Computed values

Within DFT-LDA, ZrKCs2OH5 [I4mm, no. 107] (ε = +1% along [100], all other strain components zero) is found to have a calculated band gap of 1.51 eV.
PtAg [P4/nmm, no. 129] ((2,2) superlattice) was studied in r²SCAN, where its ρλ product along [001] equals 16.47 10⁻¹⁶ Ω m².
AgTi [P-6m2, no. 187] ((3,3) superlattice) was studied in r²SCAN, where its ρλ product along [001] equals 40.32 10⁻¹⁶ Ω m².
V4CrFe [P4/mmm] (+2% biaxial strain in the (001) plane) was studied in r²SCAN (remark: without LO-TO splitting), where its ω_max(Γ) equals 339 cm⁻¹.
half-Heusler SnPdHf was studied in HSE12s, where its calculated band gap equals 0.42 eV.
Within HSE, MgY3O [Pmmm] is found to have a calculated band gap of 0.00 eV.
PtNb3Hf2 [R-3m, no. 166] was studied in WC, where its electronic density of states near the Fermi level (within about 0.2 eV) equals 0.757 states/eV per atom.
Within r²SCAN, Ta2SrBa3O9 [P63/m, no. 176] is found to have a formation enthalpy of -3.28 eV atom⁻¹.